First-principles data

- Ag2Zn2AlGaTe6 (P1): DFT (LDA) energy of mixing ΔE_mix (reference states: AgZnGaTe₃ and AgZnAlTe₃, both in space group Cm) 0.166 meV/atom